First-principles data

Mg32Si15C [No. 229], element: C | r²SCAN, harmonic | single-axis r.m.s. atomic displacement √⟨u²⟩ of C at T = 298 K (r2SCAN meta-GGA): 0.107 Å